We ran PBEsol on r²SCAN geometries on an extra Rh atom in organosilicate glass (SiCOH) with one methyl group to each Si (charge 0, mean over cells) (remark: not checked against measurements; the glass is a bond-switching model) and found that its Em (10 Å, from lowest-energy site) is 1.28 eV. We ran HSE06 on r²SCAN geometries on a single Zn impurity atom in H-free SiOC glass with 9% C (charge: 0, configurational average over supercells) (remark: not checked against measurements; the glass is a bond-switching model; a lower path may be missing) and found that its Em (10 Å, from lowest-energy site) is 1.70 eV. We ran HSE06 on r²SCAN geometries on interstitial Cu in amorphous Hf2Si2O5N2 (charge: 0, configurational average over supercells) (remark: not checked against measurements; a learned potential made the glass; charge or spin leaves the guest in some cells) and found that its Em (10 Å, from lowest-energy site) is 1.50 eV. When an extra Mo atom in hydrogenated amorphous silicon carbonitride (SiCN:H) with 39% H (charge 0, mean over cells) is calculated with DFT-r2SCAN (remark: not checked against measurements; the glass is a bond-switching model; an electronic state is unsure; a saddle is unconfirmed; a lower path may be missing; charge or spin leaves the guest in some cells), the Em (10 Å, from lowest-energy site) is 4.98 eV. We ran DFT-r2SCAN on an extra Al atom in amorphous Ta2O5 (charge +3, mean over cells) (remark: not checked against measurements; a learned potential made the glass; a lower path may be missing) and found that its Em (10 Å, from lowest-energy site) is 2.78 eV. When interstitial Ru in amorphous LaAlO3 (charge: 0, configurational average over supercells) is calculated with PBEsol on r²SCAN geometries (remark: not checked against measurements; a learned potential made the glass), the Em (10 Å, from lowest-energy site) is 2.26 eV. We ran DFT-r2SCAN on an extra Ru atom in amorphous ZrO2 (charge 0, mean over cells) (remark: not checked against measurements; a learned potential made the glass; an electronic state is unsure) and found that its Em (10 Å, from lowest-energy site) is 2.47 eV. When an extra Li atom in amorphous Nb2O5 (charge +1, mean over cells) is calculated with r²SCAN+rVV10 on r²SCAN geometries (remark: not checked against measurements; a learned potential made the glass), the Em (10 Å, from lowest-energy site) is 0.83 eV.